First-principles data

Q: What does hybrid DFT (HSE06) give for the (0001) face of trigonal Fe2Ga3 (P-3m1) (t_film = 19.5 Å) (remark: doubtful: it includes the strain energy of another functional's geometry)?
A: The surface energy is 1.60 J m⁻².

Task: estimate the DFT (PBEsol) result for orthorhombic Ir5PtSc6 (Cmmm).
Answer: DOS near E_F (about ±0.4 eV) 0.370 states/eV per atom

Task: estimate the HSE12s result for Va_Au^0 in orthorhombic Au4In5Sn3 (Fmm2) (24-atom supercell) (remark: doubtful).
Answer: DOS near E_F (about ±0.4 eV) 0.304 states/eV per atom

Task: estimate the DFT (r2SCAN) result for a neutral Pd vacancy (next to 6 Ag and 6 Pd) in Pd5Ag4 (I4/mmm) (27-atom cell, Ag-rich).
Answer: formation enthalpy 1.10 eV

Task: estimate the optB88-vdW result for a (010)-cut slab of Co5CuPt6 (~11 Å thick ({110} of the parent tetragonal lattice)).
Answer: calculated energy gap 0.00 eV

Task: estimate the SevenNet-l3i5 (machine-learned potential) result for Ag2Au3In (C2).
Answer: polycrystalline shear modulus in the Voigt-Reuss-Hill approximation 10.89 GPa, Young's modulus E in the Hill approximation 31.49 GPa, highest Gamma-point phonon wavenumber of the calculated cell 128.8 cm-1, formation energy referenced to the R32 phases of Ag5In and Au5In -40.40 meV/atom, Poisson's ratio (Hill) 0.446 and isotropic aggregate V_P 2.869 km s⁻¹

Task: estimate the vdW-DF-C09 result for monoclinic BiSbTi2 (P21).
Answer: DOS near E_F (about ±0.4 eV) 0.683 states/eV per atom

Q: What does DFT (PBEsol) give for trigonal MgO6Sc2Sn (P-3m1)?
A: The polycrystalline shear modulus in the Voigt-Reuss-Hill approximation is 45.98 GPa, the Young's modulus E in the Hill approximation is 122.7 GPa, the single-crystal elastic constant C11 is 225.7 GPa, the single-crystal elastic constant C12 is 125.5 GPa and the single-crystal elastic constant C13 is 90.05 GPa.

Task: estimate the DFT (r2SCAN) result for Au_Co (next to 4 Co and 4 Ir) in cubic Co2GaIr (F-43m) (1 of 16 replaced).
Answer: DOS near E_F (about ±0.4 eV) 0.611 states/eV per atom, DOS spin polarization near E_F -51.55 %, net spin magnetization integrated over the cell 27.84 Bohr magnetons and maximum spin magnetic moment on a single atom 2.022 Bohr magnetons

Task: estimate the PET-OMat-S (machine-learned potential) result for orthorhombic ordered PbS0.5Se0.5 (Cmmm).
Answer: bulk modulus B 48 GPa

Q: What does MACE-MPA-0 (machine-learned potential) give for tetragonal AgIn4 (I4/mmm)?
A: The lowest Γ-point phonon frequency excluding acoustic modes (imaginary reported as negative) is 12.12 cm-1.

Q: What does DFT (PBEsol) give for Ag substituting for Nb (site 2 of 2) in monoclinic Nb6C5 (C2/m) (1 in 18)?
A: The DOS near E_F (about ±0.4 eV) is 0.316 states/eV per atom.